Q: What does r2SCAN, of the electrons alone, at long wavelengths give for zirconium vanadate (#166)?
A: The refractive index n is 1.882 and the birefringence Δn is 0.026.

Task: estimate the r2SCAN, of the electrons alone, at long wavelengths result for K$_{2}$NbO$_{3}$(OH) (#9).
Answer: refractive index n 1.921 and birefringence Δn 0.236

Q: What does r2SCAN, of the electrons alone, at long wavelengths give for lanthanum oxyiodide (#129)?
A: The refractive index n is 2.068 and the birefringence Δn is 0.168.

Task: estimate the r2SCAN, of the electrons alone, at long wavelengths result for matlockite-type BaIF (P4/nmm).
Answer: refractive index n 1.862 and birefringence Δn 0.041